Crystal & Space group & Case & Method & Remark & Result \\
\hline
ScAl3N4 & Cm & neutral vacant N site & r2SCAN meta-GGA & - & change of the net moment by a vacancy 1 μB \\
Ba8In8O19 (001) surface & Cm & - & r2SCAN meta-GGA & may be polar & surface energy 1.03 J/m2 \\
Y17Bi6GaO36 & P1 & - & r2SCANh & - & net magnetic moment 0.00 μB/atom \\
Na2UGeO6 & P42/m & - & HSE06 hybrid DFT & - & calculated least direct gap 4.58 eV; calculated band gap with spin-orbit coupling 4.28 eV; density 5.33 g/cm³; energy above competing phases -19 meV/atom \\